formula  system  functional  N-N bond length in the molecule [Å]  largest displacement of an atom of the sheet [Å]  net spin moment [μB]
single N$_2$ molecule on a free-standing nanoporous h-BN monolayer (one N and its three nearest neighbours removed, 6 pore-edge atoms substituted by O)  at the bottom of the physisorption potential well  r2SCAN+rVV10  1.099  0.08  0.00